Calculated properties

When SrZnBiSb [I4/mmm, No. 139] is calculated with HSE06 with spin-orbit coupling, the energy gap E_g from HSE06 with spin-orbit interaction is 0.00 eV.